First-principles data

Task: estimate the DFT (PBEsol) result for FeAg3C6N6 (P-31m).
Answer: density of states N(E) averaged over approximately E$_{F}$ ± 0.4 eV 0.393 states/eV per atom, spin polarisation of the electronic states near the Fermi level -50.38 % and largest single-site spin moment (m$_{max}$) 0.667 μ_B

Q: What does DFT (PBEsol) give for La3Y2Sc4Ga6 (F222)?
A: The density of states N(E) averaged over approximately E$_{F}$ ± 0.4 eV is 1.037 states/eV per atom and the ΔE$_{mix}$ vs. I4/mmm LaSc$_{2}$Ga$_{2}$ and I4/mmm LaY$_{2}$Ga$_{2}$ is 9.293 meV/atom.

Q: What does DFT-LDA give for a neutral Te-site vacancy (V$_{Te}$) (site 1 of 2) in rhombohedral PSb$_{3}$Te$_{4}$Y$_{8}$ (R-3m) (supercell size: 32 atoms)?
A: The density of states N(E) averaged over approximately E$_{F}$ ± 0.4 eV is 0.482 states/eV per atom.

Task: estimate the r2SCAN+rVV10 result for neutral antisite Si on the Ni sublattice (Si$_{Ni}$) in orthorhombic Hf$_{2}$Ni$_{4}$Si$_{4}$Ti (Immm) (supercell size: 33 atoms).
Answer: density of states N(E) averaged over approximately E$_{F}$ ± 0.4 eV 0.434 states/eV per atom

Task: estimate the r2SCAN meta-GGA result for a neutral C interstitial in Ag12Zn3Ga (P4/mmm) (32-atom cell) (remark: doubtful).
Answer: density of states N(E) averaged over approximately E$_{F}$ ± 0.4 eV 0.252 states/eV per atom

Task: estimate the r2SCAN+rVV10 result for a Pt-for-Co substitution (Pt$_{Co}$) in tetragonal CoFe$_{5}$Si$_{2}$ (P-4m2) (on 1 of 4 sublattice sites).
Answer: density of states N(E) averaged over approximately E$_{F}$ ± 0.4 eV 0.562 states/eV per atom, spin polarisation of the electronic states near the Fermi level -29.04 %, total spin moment per cell 49.12 μ_B and largest single-site spin moment (m$_{max}$) 2.777 μ_B

Q: What does HISS give for monoclinic Pt$_{2}$Si$_{2}$Zn (C2/m)?
A: The density of states N(E) averaged over approximately E$_{F}$ ± 0.4 eV is 0.193 states/eV per atom.

Q: What does OFR2 give for a Cd-for-Ag substitution (Cd$_{Ag}$) in cubic AgPd$_{4}$Sr (F-43m) (25% Cd doping)?
A: The density of states N(E) averaged over approximately E$_{F}$ ± 0.4 eV is 0.618 states/eV per atom.

Q: What does HSE06 hybrid DFT give for Ge substituting for Sn in Ba3SnN (Pm-3m) (1 in 8)?
A: The density of states N(E) averaged over approximately E$_{F}$ ± 0.4 eV is 1.058 states/eV per atom.

Task: estimate the HSE06 hybrid DFT result for hexagonal Ba$_{2}$IrO$_{6}$ (P6$_{3}$mc).
Answer: density of states N(E) averaged over approximately E$_{F}$ ± 0.4 eV 0.498 states/eV per atom

Task: estimate the r2SCAN+rVV10+SOC result for a neutral Ga-site vacancy (V$_{Ga}$) (5-fold site) in tetragonal Au$_{4}$Ga$_{3}$Y$_{2}$Zn (P-4m2) (supercell size: 30 atoms).
Answer: density of states N(E) averaged over approximately E$_{F}$ ± 0.4 eV 0.462 states/eV per atom

Q: What does OFR2 give for Nb12MoAl3 (Pmmm)?
A: The density of states N(E) averaged over approximately E$_{F}$ ± 0.4 eV is 1.003 states/eV per atom.

Task: estimate the DFT (PBEsol) result for Cd substituting for In (site 1 of 2) in PtPd12In3 (P4/mmm) (1 in 6).
Answer: density of states N(E) averaged over approximately E$_{F}$ ± 0.4 eV 0.960 states/eV per atom

Task: estimate the DFT-LDA result for a Fe-for-Al substitution (Fe$_{Al}$) in gamma titanium aluminide (12.5% Fe doping).
Answer: density of states N(E) averaged over approximately E$_{F}$ ± 0.4 eV 0.991 states/eV per atom, total spin moment per cell 0.000 μ_B and largest single-site spin moment (m$_{max}$) 0.001 μ_B

Q: What does r2SCAN+D3(BJ) give for a Sn-for-Al substitution (Sn$_{Al}$) (8-fold site) in tetragonal Al$_{4}$ScY$_{3}$ (P4/mmm) (on 1 of 16 sublattice sites)?
A: The density of states N(E) averaged over approximately E$_{F}$ ± 0.4 eV is 0.508 states/eV per atom.

Task: estimate the AM05 result for monoclinic Au$_{8}$BaCu$_{4}$ (C2/m).
Answer: density of states N(E) averaged over approximately E$_{F}$ ± 0.4 eV 0.248 states/eV per atom